{"compound": "cubic MnFe7", "space_group": "#225", "system": "(110) slab", "method": "r²SCAN", "γ_surf [J/m2]": 2.2}
{"compound": "tetragonal AgZn2AlS4", "space_group": "#82", "system": "(105) slab", "method": "r²SCAN", "γ_surf [J/m2]": 0.7}
{"compound": "monoclinic V8MoCr2", "space_group": "#12", "system": "(111) slab", "method": "r²SCAN", "γ_surf [J/m2]": 2.7}
{"compound": "C12N2Br2F8", "space_group": "P21/c", "system": "(20-1) surface", "method": "r2SCAN+D4", "γ_surf [J/m2]": 0.1}
{"compound": "orthorhombic BaSO4", "space_group": "#62", "system": "(210) slab", "method": "r²SCAN", "γ_surf [J/m2]": 0.4}
{"compound": "hexagonal Ca2Pt6Si3", "space_group": "#189", "system": "(11-20) slab", "method": "r²SCAN", "γ_surf [J/m2]": 1.3}
{"compound": "tetragonal AgInS2", "system": "(102) slab", "method": "r²SCAN", "γ_surf [J/m2]": 0.5}
{"compound": "tetragonal CaGeN2", "space_group": "#122", "system": "(101) slab", "method": "r²SCAN", "γ_surf [J/m2]": 1.6}
{"compound": "hexagonal Ti2Mn3Si", "space_group": "#194", "system": "(11-21) slab", "method": "r²SCAN", "γ_surf [J/m2]": 2.2}
{"compound": "hexagonal Nb2Co3Ga", "space_group": "#194", "system": "(10-11) slab", "method": "r²SCAN", "γ_surf [J/m2]": 2.6}
{"compound": "CaRh", "space_group": "Pm-3m", "system": "(221) surface", "method": "r²SCAN", "γ_surf [J/m2]": 1.1}
{"compound": "HgTi3N2", "space_group": "P63/mmc", "system": "(10-12) surface", "method": "r²SCAN", "γ_surf [J/m2]": 1.8}
{"compound": "triclinic Sr3Al3N5", "space_group": "#2", "system": "(100) slab", "method": "r²SCAN", "γ_surf [J/m2]": 1.0}
{"compound": "rhombohedral Mn2FeTaO6", "space_group": "#146", "system": "(10-17) slab", "method": "r2SCAN+U", "remark": "perhaps lowered by a distortion", "γ_surf [J/m2]": 1.1}
{"compound": "triclinic AgGa2Te3I", "space_group": "#1", "system": "(100) slab", "method": "r²SCAN", "γ_surf [J/m2]": 0.2}
{"compound": "cubic Ga4SbAs3", "space_group": "#215", "system": "(331) slab", "method": "r²SCAN", "γ_surf [J/m2]": 0.8}
{"compound": "tetragonal ZrPd15In4", "space_group": "#123", "system": "(115) slab", "method": "r²SCAN", "γ_surf [J/m2]": 1.4}
{"compound": "hexagonal Sc5Ge3", "space_group": "#193", "system": "(10-10) slab", "method": "r²SCAN", "γ_surf [J/m2]": 1.6}
{"compound": "cubic MnGe", "space_group": "#198", "system": "(110) slab", "method": "r²SCAN", "γ_surf [J/m2]": 0.9}
{"compound": "Y3Fe2Si3", "space_group": "Cmcm", "system": "(010) surface", "method": "r²SCAN", "γ_surf [J/m2]": 1.1}
{"compound": "cubic MnCu7", "space_group": "#225", "system": "(311) slab", "method": "r²SCAN", "γ_surf [J/m2]": 1.8}
{"compound": "hexagonal La2Mn3Cu9As7", "space_group": "#174", "system": "(12-31) slab", "method": "r²SCAN", "γ_surf [J/m2]": 0.8}
{"compound": "monoclinic Ti5NbC5", "space_group": "#12", "system": "(010) slab", "method": "r²SCAN", "γ_surf [J/m2]": 1.7}
{"compound": "tetragonal MnCo2Ga3", "space_group": "#123", "system": "(111) slab", "method": "r²SCAN", "γ_surf [J/m2]": 1.6}